crystal & space group & case & functional & result & observed \\
\hline
BaPt2Zn3 & Cmcm & - & r2SCAN & formation enthalpy -0.62 eV atom⁻¹ & - \\
BaOCNI & Pnma & - & r2SCAN & formation enthalpy -1.54 eV atom⁻¹ & - \\
Cs$_3$BO$_3$ & P6$_3$/m & - & PBE & calculated VBM–CBM gap 1.41 eV & - \\
Ba3ThSnS7 & P63 & - & r2SCAN & calculated VBM–CBM gap 2.08 eV & - \\
AgMnRuBr6 & P312 & - & r2SCAN+U+rVV10 & net magnetic moment μ 0.00 μB per atom & - \\
BiBa$_2$Rb$_3$I$_4$ & P2/m & - & r2SCAN & mean atomic volume 49.9 Å3/atom & - \\
Rh$_2$Hf$_3$Lu & Fmm2 & - & r2SCAN & crystallographic density D$_x$ 12.61 g/cm^3; E$_{hull}$ (compound itself excluded from the hull) 76 meV/atom; atomization energy per atom 6.30 eV atom⁻¹; Fermi-level density of states 1.08 per eV per atom & - \\
TaLaBa$_2$O$_6$ & C2/m & - & PBE & calculated VBM–CBM gap 3.63 eV & - \\
Co$_2$Rb$_3$O$_5$ & Cmc2$_1$ & - & r2SCAN+U & calculated min. direct gap 1.80 eV & - \\
V$_2$SiO$_4$ & Fd$\bar{3}$m & - & PBE+U & crystallographic density D$_x$ 4.46 g/cm^3 & - \\
La2AlVO6 & P21/c & - & r2SCAN & formation enthalpy -3.44 eV atom⁻¹ & - \\
IrCaO$_4$ & P2/c & transition: Néel & r2SCAN fit to orders, Monte Carlo & Néel point from a spin-model fit to magnetic orders 370 K & - \\
MnTl$_2$NaF$_6$ & I4/mmm & - & r2SCAN+U & crystallographic density D$_x$ 6.59 g/cm^3; E$_{hull}$ (compound itself excluded from the hull) -33 meV/atom & - \\
La$_2$Sb(001) & I4/mmm & - & PBE & γ$_{surf}$ 0.58 J m⁻² & - \\
layered perovskite MgK$_2$F$_4$ & - & - & PBE0 & calculated min. direct gap 9.62 eV; crystallographic density D$_x$ 2.82 g/cm^3; E$_{hull}$ (compound itself excluded from the hull) -3 meV/atom & density 2.88 g/cm³ (pycnometry) \\
SiS$_2$ & Pna2$_1$ & - & HSE06+D3 & net magnetic moment μ 0.00 μB per atom & - \\
Cu$_3$Sc$_3$Sb$_4$ & I$\bar{4}$3d & - & r2SCAN+rVV10 & formation enthalpy -0.64 eV atom⁻¹ & - \\
BeNaP & Pnma & - & HSE06 & calculated min. direct gap 2.43 eV & - \\
PbI$_2$ & P4$_2$/mnm & - & HSE06 & calculated min. direct gap 2.90 eV & PbI2 (P-3m1): band gap 2.55 eV \\
TiRh$_2$PdTe$_6$ & P$\bar{3}$1c & - & r2SCAN & net magnetic moment μ 0.11 μB per atom & - \\
Zr$_3$O$_4$S$_2$ & I4/mmm & - & r2SCAN & mean atomic volume 12.8 Å3/atom & - \\
SnRhHf & P$\bar{6}$2c & - & PBE & calculated VBM–CBM gap 0.00 eV & - \\
Na2ZnS2 & P-42m & - & HSE06 & calculated VBM–CBM gap 3.19 eV & - \\
VCo$_2$Ge & Fm$\bar{3}$m & - & r2SCAN & incompressibility 222 GPa & - \\